Simulation summary

Crystal & Space group & System & Theory & ΔH_f [eV atom⁻¹] & expt. \\
\hline
CuHgSBr & Pmma, No. 51 & - & r²SCAN+D4 & -0.37 & - \\
Pa2VRe3 & P6_3/mmc, No. 194 & - & DFT-r2SCAN & -0.17 & - \\
ordered Zr0.5Ti0.5Co & Fm-3m, No. 225 & - & DFT-PBE & -0.32 & - \\
Tl2TiF6 & P-3m1, No. 164 & - & r²SCAN+rVV10 & -3.02 & - \\
SrCaSi4 & I-4m2 & - & DFT-r2SCAN & -0.40 & - \\
RbBaAlF6 & P6_3mc, No. 186 & - & r²SCAN+rVV10 & -3.91 & - \\
YKrCl3 & Pm-3m, No. 221 & - & r²SCAN+rVV10 & -2.13 & - \\
KNaSe & P-62m, No. 189 & - & r²SCAN+rVV10 & -1.28 & - \\
FeF2 & C2/m & - & r²SCAN+U & -2.50 & FeF2 (P42/mnm): formation enthalpy -703 kJ/mol (298 K) \\
TlPdF3 & Pm-3m, No. 221 & - & DFT-r2SCAN & -1.60 & - \\
Rb3HgClF4 & P4/mmm, No. 123 & - & DFT-r2SCAN & -2.34 & - \\
LiSr2MnN4 & P2_1, No. 4 & - & DFT-r2SCAN & -0.74 & - \\
KCu4As2 & R-3m, No. 166 & - & DFT-r2SCAN & -0.23 & - \\
AgMn(SO4)2 & C2/m, No. 12 & - & r²SCAN+U & -1.50 & - \\
EuCuAs & I4_1md, No. 109 & - & DFT-r2SCAN & -0.95 & - \\
Ba3Fe8Ge3As5 & Amm2, No. 38 & - & DFT-r2SCAN & -0.38 & - \\
LiGeIrO4 & Imma, No. 74 & - & DFT-r2SCAN & -1.56 & - \\
TmYbPt6B2 & P4mm, No. 99 & - & DFT-PBE & -0.86 & - \\
Ba2Pd2Pb & Fdd2, No. 43 & - & DFT-r2SCAN & -0.68 & - \\
Y2MgGeO6 & P2_1/c, No. 14 & - & DFT-r2SCAN & -3.14 & - \\
BiCo2F9 & C2, No. 5 & - & r²SCAN+U & -2.25 & - \\
Zr2Nb2Cu3 & P6/mmm, No. 191 & - & DFT-PBEsol & -0.09 & - \\
ZnW2O6 & P2_1/c, No. 14 & no spin & DFT-r2SCAN & -2.01 & - \\
Ba2Co2O5 & P2_1, No. 4 & - & r²SCAN+U & -2.06 & - \\
MnFeCoAs & Cmcm & - & DFT-r2SCAN & -0.20 & - \\
Y2TeSe2 & Immm, No. 71 & - & DFT-HSE06 & -1.99 & - \\
CsZrAsS & R3m & - & DFT-HSE06 & -1.25 & - \\
Be2FeAlO4 & P-3m1, No. 164 & - & r²SCAN+U & -2.66 & - \\
SrNi3Ga2 & P6/mmm, No. 191 & - & DFT-r2SCAN & -0.39 & - \\
LiAuCl2 & R-3m & - & HSE06+D3 & -1.14 & - \\
La2CuSnO6 & P2_1/c, No. 14 & - & DFT-r2SCAN & -2.61 & - \\
UFeSi2 & Pbcm & - & DFT-r2SCAN & -0.44 & - \\